Calculated properties

InGa₄P₂As₃ (Imm2); PBEsol; E_form: -0.3 eV atom⁻¹
Ni2Cu (P-3m1), +0.75% biaxial strain in the (0001) plane; PET-OMat-S (machine-learned potential); E_strained − E_unstrained: 1.429 meV/atom; average in-plane stress (tensile positive): 2.704 GPa